Calculated properties

| Crystal | Space group | System | Theory | Remark | Result |
|---|---|---|---|---|---|
| Se5Ta2 | Cmmm, #65 | - | r²SCAN+rVV10 | doubtful: it includes the strain energy of another functional's geometry | energy of formation -0.44 eV per atom |
| CoAgCu2 | P4/mmm | at 5 GPa | r²SCAN+rVV10 | - | density of states within about 0.2 eV of the Fermi level 0.424 states/eV per atom; mean Fermi velocity 4.777 10⁵ m/s; spin polarisation near the Fermi level -46.38 %; largest spin moment on one atom 1.885 μB |
| AsIn3NP | P3m1, #156 | - | PET-OMAD-S (machine-learned potential) | - | shear modulus (Hill average) 27.59 GPa; Young's modulus (Hill average) 73.34 GPa; elastic constant C11 108.8 GPa; elastic constant C12 49.64 GPa; elastic constant C13 47.65 GPa; elastic constant C33 139.7 GPa |
| B2Ga3P3Sb2 | R3m, #160 | pressure: 4 GPa | PBE | - | lattice constant a 3.741 Å; lattice constant c 47.16 Å; density 4.944 g/cm³; mean distance to the nearest neighbour 2.236 Å; shortest distance from Sb to its first shell of neighbours 2.269 Å; longest distance from Sb to its first shell of neighbours 2.614 Å |
| GaBP2 | P3m1 | +2% biaxial strain in the (0001) plane, other dimensions held | HSE06@PBE | - | calculated band gap 1.21 eV |
| Al4In2N3Sb3 | P3m1, #156 | pressure: 4 GPa | rVV10 | - | density of states within about 0.4 eV of the Fermi level 0.284 states/eV per atom |
| ordered PbHf0.5Ti0.5O3 | P4mm, #99 | - | PBE | - | energy of formation -2.46 eV per atom |
| ordered InAs0.5Sb0.5 | P3m1, #156 | +1.5% axial strain in the [0001] direction | PET-OMat-S (machine-learned potential) | - | energy relative to the unstrained cell 1.890 meV/atom; uniaxial stress, positive in tension 1.204 GPa |